Within r2SCAN+rVV10//rev-vdW-DF2, cyclo[CH(CH2CH3)CH2CH2CH2CH2](ads) → cyclo[C(CH2CH3)CH2CH2CH2CH2](ads) + H(ads) over Si-terminated CoSi2 (111) (remark: not checked against measurements) is found to have a reaction energy for separately adsorbed reactants and products of -0.16 eV.
An O atom (bonded to 3 In and 1 Zn; 3.23 Å from the defect) at interstitial H (charge -1; as a hydroxyl; nearest metals In at 2.6 Å, In at 2.7 Å, In at 2.7 Å, Zn at 2.8 Å and Ga at 2.9 Å) in amorphous indium gallium zinc oxide with an atomic ratio of In:Ga:Zn = 5:1:6 was studied in LAK on r2SCAN geometries (remark: such values missed their lab check; a learned potential made the glass; metals trap two of the electrons, and in HSE06 such forms are almost never as stable as charge +1; includes a lasting rearrangement of the glass), where its ¹⁷O C_Q equals -2.33 MHz.
Within r2SCAN on r2SCAN+rVV10 geometries, the reaction Si-F + HBr → Si-Br + HF of one molecule with one Si-F bond in Si36F8O68 model of FSG (SiOF) containing 7 atom % F (one typical 1.58 Å bond, first coordination shell of the target Si: 1 × F at 1.58 Å and 3 × O at 1.60, 1.60, 1.63 Å, leaving F 1-fold coordinated by Si) (remark: not checked against measurements; the glass is a bond-switching model) is found to have a reactant complex energy with respect to the isolated molecule and the empty glass of 0.17 eV.
Within RPBE on rescaled r2SCAN geometries, a free-standing 0.72 nm thick (100) film of NiAl (space group Pm-3m) (5 atomic layers, both faces Al-terminated, with 6.1 H atoms/nm² adsorbed in an ordered layer on the top face, 300 K, current along [010]) (remark: not checked against measurements) is found to have a G_ball/W (ΔE_F = -0.2 eV) of 7.85 G₀/nm, a G_ball/W (ΔE_F = -0.1 eV) of 7.13 G₀/nm, a G_ball/W (ΔE_F = +0.1 eV) of 8.02 G₀/nm and a G_ball/W (ΔE_F = +0.2 eV) of 8.13 G₀/nm.
The O_i-H_i complex in cubic Y2O3 (charge -1, atom: Y with 1 H at 2.12 Å and 7 O at 2.28 to 2.42 Å, 2.1 Å from the defect) was studied in PBEsol ΔSCF on r2SCAN geometries (remark: such values missed their lab check, which had only other elements), where its Y 3d binding energy shift with respect to the corresponding site in the pristine bulk equals -0.22 eV and its Y 3d core-level shift with respect to the site-averaged pristine bulk value equals -0.25 eV.
Within HISS + transition-state theory with r2SCAN prefactors, an O vacancy holding two H in amorphous In-Ga-Zn oxide (In:Ga:Zn = 1:1:4) (mean over sites) (remark: a learned potential made the glass; not checked against measurements; a larger cell would probably lower r2SCAN's barrier at some sites) is found to have a log10 of the per-second rate, lowest barrier, for 2 M–H → H2 at charge 0 and 100 °C of -11.0, a log10 of the per-second rate, lowest barrier, for 2 M–H → H2 at charge 0 and 250 °C of -4.0 and a log10 of the per-second rate, lowest barrier, for 2 M–H → H2 at charge 0 and 400 °C of -0.1.
the gas-phase dissociative ionization e⁻ + TeH(SiMe3) → TeH⁺ + SiMe3 + 2 e⁻ was studied in CCSD(T)//ωB97X-D3(BJ) (remark: not checked against measurements), where its E_th (thermochemical, 0 K) equals 11.88 eV.
Within LAK on r2SCAN geometries, an O atom (bonded to 3 In; 3.11 Å from the defect) at an O vacancy holding one H (charge +1; as H on metal; the missing O was bonded to 2 In and 1 Zn; nearest metals In at 1.7 Å, In at 2.4 Å, Ga at 3.1 Å, Zn at 3.3 Å and In at 3.6 Å) in reduced-density amorphous InGaZnO4 (ρ = 4.75 g cm⁻³) (remark: such values missed their lab check; a learned potential made the glass) is found to have a ¹⁷O C_Q of 5.21 MHz.
Within GGA-PBEsol, a 6-atom Ti cluster on bare cubic TaN(100), distorted (unreacted with the surface) (remark: the same calculation in r2SCAN+rVV10 missed its lab check; a larger cell may hold a lower, longer shape; rests on an intact structure that is metastable against reacting with the surface; a soft, vacancy-free slab, unlike the real crystal) is found to have an energy of the heaped or upright form less the flat-lying form of 1.08 eV.
Within r2SCAN+rVV10, Ta(NMe2)5 adsorbed on α-cristobalite SiO2(101) with 4.9 Si-CH3 per nm² (coverage 0.61 per nm², intact) is found to have a shortest nonbonded Ta···H distance between adsorbate Ta and surface H of 3.60 angstrom.
Within harmonic transition-state theory on rev-vdW-DF2, the splitting of surface-bound BC into surface-bound B and C atoms on (111)-oriented iridium (remark: this method missed its lab check on barriers) is found to have a 200 °C forward rate constant, log10(k/s⁻¹) of 3.1, a 300 °C forward rate constant, log10(k/s⁻¹) of 4.8, a 400 °C forward rate constant, log10(k/s⁻¹) of 6.0 and a log10 k_b (s⁻¹ per site, unit coverages) at 300 °C of 1.7.
Within LDA, rutile TiO2 with 3 Sc for Ti and 1 interstitial Sc in 16 formula units (lowest arrangement found, stress-free, space group P1, the ideal rutile cell's axes a ≤ b) (remark: the same calculation in r2SCAN+rVV10 missed its lab check; the rutile cell can't hold a distortion that may lower it; undoped rutile TiO2 comes out much too soft) is found to have a frequency of the soft mode polarized along a of 180 cm^-1, an ω_soft (E ∥ b) of 180 cm^-1, a soft phonon frequency for polarization along c of 273 cm^-1, a fraction of the a-axis ionic permittivity due to the soft mode of 0.19, a proportion of the ionic dielectric response along b arising from the soft phonon of 0.22 and a soft-mode share of the c-axis lattice permittivity of 0.13.
a free-standing (010) film of 6 cation layers cut from polar orthorhombic (Pca21) ZrO2 (polar axis c, at -3% biaxial strain, bare) was studied in one-shot HSE06 on r2SCAN+rVV10 orbitals and geometries (remark: not checked against measurements; the k-mesh can miss a band edge), where its electron affinity (EA) from the bulk conduction band minimum, higher-vacuum-level face equals 2.99 eV and its electron affinity E_vac − E_C (bulk E_C, lower of the two faces' vacuum levels) equals 2.95 eV.
Within RPBE//r2SCAN+rVV10, the etch reaction Cu(s) + 2 HCl(g) + N2H4(g) → CuCl2(N2H4)(g) + H2(g) of bulk Cu (space group Fm-3m) (remark: only r2SCAN+rVV10 has a lab check's verdict) is found to have a total reaction energy per atom removed of 0.01 eV.
Within DD-PBE0 on HSE06 geometries, a Cu_Ti center in rutile (TiO2) (charge 0, spin 3/2, about C1 symmetry, nucleus: Cu with 6 O at 1.96 to 1.99 Å, part of the defect and with the most spin) (remark: a lower, rearranged state exists) is found to have a site spin magnetisation (Voronoi-cell integration) of 1.025 electrons.
Within ωB97M-V//ωB97X-D3(BJ), the gas-phase reaction NiCl2(C2H4)⁻ → NiCl(C2H4) + Cl⁻ (remark: not checked against measurements) is found to have a 0 K dissociation energy of 1.88 eV.